DFT results

r2SCAN meta-GGA run on ZnIn2 [Cmmm] finished: volume = 22.3 Å³ per atom
r2SCAN meta-GGA run on Sc₅GaN₆ [Cm] finished: highest zone-centre vibration of the computed cell = 619.7 cm⁻¹, energy of mixing from GaN and ScN in the F-43m structure = 38.50 meV/atom
DFT (PBEsol) run on BaMgAl₃ [I-4m2], under uniaxial strain of -1% in the [100] direction finished: lowest optical phonon at the zone centre (negative if imaginary) = 108.2 cm⁻¹
DD-r2SCANH run on rhombohedral perovskite potassium metaniobate finished: theoretical band gap = 4.20 eV